Computed values

* Co67B16Si12Fe5 amorphous alloy: r²SCAN (remark: a learned potential made the glass) harmonic specific heat at 500 K 0.497 J g⁻¹ K⁻¹, harmonic specific heat at 600 K 0.506 J g⁻¹ K⁻¹
* a-Si47Te27Se26: r2SCAN+rVV10 (remark: a learned potential made the glass; this method failed its lab check; its conductivities tend to be low) thermal conductivity at 100 K from Allen-Feldman theory 0.127 W/m·K, thermal conductivity at 150 K from Allen-Feldman theory 0.140 W/m·K, thermal conductivity at 200 K from Allen-Feldman theory 0.148 W/m·K, thermal conductivity at 250 K from Allen-Feldman theory 0.152 W/m·K, thermal conductivity at 400 K from Allen-Feldman theory 0.158 W/m·K, thermal conductivity at 500 K from Allen-Feldman theory 0.159 W/m·K
* a-Si0.71Sr0.29O0.54N0.78: r²SCAN (remark: a learned potential made the glass) static relative permittivity εr 9.784
* a-ZnO-GeO2-WO3 (molar ratio 77:13:10): r2SCAN+rVV10 (remark: a learned potential made the glass; this method failed its lab check; its conductivities tend to be low) thermal conductivity at 100 K from Allen-Feldman theory 0.417 W/m·K, thermal conductivity at 150 K from Allen-Feldman theory 0.527 W/m·K, thermal conductivity at 200 K from Allen-Feldman theory 0.597 W/m·K, thermal conductivity at 250 K from Allen-Feldman theory 0.644 W/m·K, thermal conductivity at 400 K from Allen-Feldman theory 0.717 W/m·K, thermal conductivity at 500 K from Allen-Feldman theory 0.739 W/m·K
* a-Se54Ga23S13Ge10: r2SCAN+rVV10 (remark: a learned potential made the glass) mean Born effective charge of gallium 2.41 e, mean Born effective charge of germanium 2.55 e, mean Born effective charge of sulfur -1.61 e, mean Born effective charge of selenium -1.10 e
* amorphous Ge20Te49Se31: r2SCAN+rVV10 (remark: a learned potential made the glass) density ρ 5.022 g/cm3, modulus of elasticity 17.963 GPa, average number of nearest neighbors per atom 2.483, mean bond length 2.574 angstrom, E_form -0.032 eV per atom
* a-In2O3-Ga2O3-ZnO (18.2 mol% ZnO and 16.4 mol% Ga2O3, balance In2O3): r2SCAN+rVV10 (remark: a learned potential made the glass) harmonic specific heat at 500 K 0.444 J g⁻¹ K⁻¹, harmonic specific heat at 600 K 0.457 J g⁻¹ K⁻¹
* a-Se87Ge8In5: r2SCAN+rVV10 (remark: a learned potential made the glass) mean Born effective charge of germanium 2.48 e, mean Born effective charge of indium 2.80 e, mean Born effective charge of selenium -0.36 e